Task: estimate the ωB97M-V/C-PCM//B3LYP-D4 result for the aqueous cleavage of the Si-O bond of Si(OH)2-O in the ring Si(OH)2O(SiH2O)3 (a cluster model of SiO2) by F⁻ (associative pathway, 3 additional explicit waters, etchant concentration 1 mol/L) (remark: this method missed its lab check).
Answer: activation free energy at 25 °C (largest rise from the reactants or any earlier minimum) 52.7 kJ mol⁻¹ and log10 of the pseudo-first-order Eyring rate constant per bond in s⁻¹ at 25 °C and 1 mol/L etchant 3.6

Q: What does ωB97M-V/SMD//B3LYP-D4 give for the aqueous cleavage of the Si-O bond of Si(OH)3-OSiH3 (a cluster model of SiO2) by F⁻ (no further explicit waters, etchant at 1 mol/L, associative path) (remark: this method missed its lab check; with so few waters the separated reactants lie too high, so the etchant seems too reactive)?
A: The activation free energy at 25 °C (largest rise from the reactants or any earlier minimum) is 43.7 kJ mol⁻¹ and the log10 of the pseudo-first-order Eyring rate constant per bond in s⁻¹ at 25 °C and 1 mol/L etchant is 5.1.

Q: What does ωB97M-V/SMD//B3LYP-D4 give for the aqueous cleavage of the Si-O bond of Si(CH2SiH3)(OH)2-OSiH3 (a cluster model of a low-k film or a silane's monolayer) by acid hydrolysis with H3O⁺ (associative pathway, 3 additional explicit waters, etchant concentration 1 mol/L) (remark: this method missed its lab check; probably too high, as the hydronium must stay beside the bond)?
A: The activation free energy at 25 °C (largest rise from the reactants or any earlier minimum) is 98.5 kJ mol⁻¹, the log10 of the pseudo-first-order Eyring rate constant per bond in s⁻¹ at 25 °C and 1 mol/L etchant is -4.5 and the decimal logarithm of the second-order Eyring rate coefficient per bond in dm³ mol⁻¹ s⁻¹ at 25 °C and infinite dilution is -4.5.

Q: What does r2SCAN-D4/SMD//B3LYP-D4 give for the aqueous cleavage of the In-O bond of In(OH)2(H2O)-OZn(OH)(H2O)2 (a cluster model of an oxide of In, Ga, Zn or Sn, such as IGZO or ITO) by HCl (3 extra explicit H2O, [preassociated etchant] = 1 M, via initial coordination of the entering group to the metal) (remark: this method missed its lab check; the metal has fewer neighbors than in many solids, so may react far more easily than its film; the metal may hold too few waters; ωB97M-V's barriers on metals are below measured ones; forms with a further bridge, which can be much lower, were left out)?
A: The activation free energy at 25 °C (largest rise from the reactants or any earlier minimum) is 33.5 kJ mol⁻¹ and the base-10 logarithm of the per-bond Eyring rate in s⁻¹ at 25 °C and a pre-associated etchant concentration of 1 mol L⁻¹ is 6.9.

Q: What does DLPNO-CCSD(T)/CBS//B3LYP-D4 plus ωB97M-V/SMD solvation give for the aqueous cleavage of the Si-O bond of Si(OSiH3)F2-OSiH3 (a cluster model of SiO2) by HF (2 further explicit waters, etchant at 1 mol/L, associative path) (remark: this method missed its lab check; rough, as its top isn't a saddle)?
A: The activation free energy at 25 °C (largest rise from the reactants or any earlier minimum) is 54.9 kJ mol⁻¹ and the log10 of the pseudo-first-order Eyring rate constant per bond in s⁻¹ at 25 °C and 1 mol/L etchant is 3.2.

Q: What does LC-ωPBE-D3(BJ)/SMD//B3LYP-D4 give for B-N bond breaking by HF(aq) in SiBN modeled as a B(OH)2-NHSiH3 cluster (associative pathway, 3 additional explicit waters, etchant concentration 1 mol/L) (remark: this method missed its lab check)?
A: The activation free energy at 25 °C (largest rise from the reactants or any earlier minimum) is 72.7 kJ mol⁻¹ and the log10 of the pseudo-first-order Eyring rate constant per bond in s⁻¹ at 25 °C and 1 mol/L etchant is 0.1.

Task: estimate the ωB97M-V/SMD//B3LYP-D4 result for the aqueous oxidation of the Si-Si bond of Si(OH)F2-SiH3 (a cluster model of silicon) by H2O2 (3 further explicit waters, etchant at 1 mol/L, multistep oxidation) (remark: this method missed its lab check).
Answer: activation free energy at 25 °C (largest rise from the reactants or any earlier minimum) 75.8 kJ mol⁻¹, log10 of the pseudo-first-order Eyring rate constant per bond in s⁻¹ at 25 °C and 1 mol/L etchant -0.5 and decimal logarithm of the second-order Eyring rate coefficient per bond in dm³ mol⁻¹ s⁻¹ at 25 °C and infinite dilution -0.5

Q: What does LC-ωPBE-D3(BJ)/SMD//B3LYP-D4 give for the aqueous oxidation of the Si-B bond of Si(OH)3-BH3⁻ (a cluster model of boron-doped silicon) by peracetic acid (oxidation in a single elementary step, 1 molar etchant, 3 more waters included explicitly) (remark: this method missed its lab check)?
A: The activation free energy at 25 °C (largest rise from the reactants or any earlier minimum) is 130.2 kJ mol⁻¹ and the log10 of the pseudo-first-order Eyring rate constant per bond in s⁻¹ at 25 °C and 1 mol/L etchant is -10.0.

Q: What does ωB97M-V/C-PCM//B3LYP-D4 give for the aqueous reaction Zn(OH)(H2O)2-OSn(OH)3 + HF (Zn-O scission, cluster model of In, Ga, Zn or Sn oxide, e.g. IGZO, ITO) (3 additional explicit H₂O, etchant at 1 mol L⁻¹, path starting with binding of the new group at the metal center) (remark: this method missed its lab check; the metal has fewer neighbors than in many solids, so may react far more easily than its film; the metal may hold too few waters; ωB97M-V's barriers on metals are below measured ones; forms with a further bridge, which can be much lower, were left out)?
A: The activation free energy at 25 °C (largest rise from the reactants or any earlier minimum) is 49.8 kJ mol⁻¹ and the log10 of the pseudo-first-order Eyring rate constant per bond in s⁻¹ at 25 °C and 1 mol/L etchant is 4.1.

Q: What does ωB97M-V/C-PCM//B3LYP-D4 give for the Si-Si bond-breaking attack of OH⁻(aq) on the Si(OH)3-SiH3 cluster model of silicon (plus 6 explicit H2O, etchant conc. 1 M, proceeding associatively on a path other than the lowest found) (remark: this method missed its lab check)?
A: The activation free energy at 25 °C (largest rise from the reactants or any earlier minimum) is 52.8 kJ mol⁻¹.

Q: What does ωB97M-V/SMD//B3LYP-D4 give for In–As bond oxidation in In(OH)2(H2O)-AsH2 (InAs model cluster) by aqueous HO2⁻ (stepwise oxidation mechanism, 3 additional explicit waters, etchant concentration 1 mol/L) (remark: this method missed its lab check; probably too high, as this functional overestimates saddles with a long O-O bond; the metal has fewer neighbors than in many solids, so may react far more easily than its film; the metal may hold too few waters; ωB97M-V's barriers on metals are below measured ones)?
A: The activation free energy at 25 °C (largest rise from the reactants or any earlier minimum) is 115.3 kJ mol⁻¹ and the log10 of the pseudo-first-order Eyring rate constant per bond in s⁻¹ at 25 °C and 1 mol/L etchant is -7.4.

Q: What does ωB97M-V/SMD//B3LYP-D4 give for the aqueous cleavage of the Si-O bond of Si(OH)3-OSi(OH)3 (a cluster model of SiO2) by acid hydrolysis with H3O⁺ (2 further explicit waters, etchant at 1 mol/L, associative path) (remark: this method missed its lab check; probably too high, as the hydronium must stay beside the bond)?
A: The activation free energy at 25 °C (largest rise from the reactants or any earlier minimum) is 82.2 kJ mol⁻¹, the log10 of the pseudo-first-order Eyring rate constant per bond in s⁻¹ at 25 °C and 1 mol/L etchant is -1.6 and the decimal logarithm of the second-order Eyring rate coefficient per bond in dm³ mol⁻¹ s⁻¹ at 25 °C and infinite dilution is -1.6.

Task: estimate the LC-ωPBE-D3(BJ)/SMD//B3LYP-D4 result for the splitting of the B–O bond of B(OH)2-OSi(OH)3 (a molecular model of borosilicate glass) on reaction with HF in water (associative pathway, 3 additional explicit waters, etchant concentration 1 mol/L) (remark: this method missed its lab check).
Answer: activation free energy at 25 °C (largest rise from the reactants or any earlier minimum) 52.5 kJ mol⁻¹ and log10 of the pseudo-first-order Eyring rate constant per bond in s⁻¹ at 25 °C and 1 mol/L etchant 3.6

Task: estimate the r2SCAN-D4/SMD//B3LYP-D4 result for the aqueous cleavage of the Si-Sn bond of Si(OH)3-SnH3 (a cluster model of SiGeSn) by OH⁻ (3 further explicit waters, etchant at 1 mol/L, associative path) (remark: this method missed its lab check).
Answer: activation free energy at 25 °C (largest rise from the reactants or any earlier minimum) 53.5 kJ mol⁻¹ and log10 of the pseudo-first-order Eyring rate constant per bond in s⁻¹ at 25 °C and 1 mol/L etchant 3.4

Task: estimate the r2SCAN-D4/SMD//B3LYP-D4 result for Ga-P bond breaking by HBr(aq) in GaP modeled as a GaCl2(H2O)-PH2 cluster (3 extra explicit H2O, [preassociated etchant] = 1 M, via initial coordination of the entering group to the metal) (remark: this method missed its lab check; the metal has fewer neighbors than in many solids, so may react far more easily than its film; the metal may hold too few waters; ωB97M-V's barriers on metals are below measured ones).
Answer: activation free energy at 25 °C (largest rise from the reactants or any earlier minimum) 26.2 kJ mol⁻¹ and base-10 logarithm of the per-bond Eyring rate in s⁻¹ at 25 °C and a pre-associated etchant concentration of 1 mol L⁻¹ 8.2

Q: What does ωB97M-V/SMD//B3LYP-D4 give for the aqueous cleavage of the Si-O bond of Si(OH)2-O in the ring Si(OH)2O(Si(OH)2O)2 (a cluster model of strained SiO2) by HF2⁻ (3 further explicit waters, etchant at 1 mol/L, associative path) (remark: this method missed its lab check)?
A: The activation free energy at 25 °C (largest rise from the reactants or any earlier minimum) is 48.5 kJ mol⁻¹, the log10 of the pseudo-first-order Eyring rate constant per bond in s⁻¹ at 25 °C and 1 mol/L etchant is 4.3 and the decimal logarithm of the second-order Eyring rate coefficient per bond in dm³ mol⁻¹ s⁻¹ at 25 °C and infinite dilution is 7.7.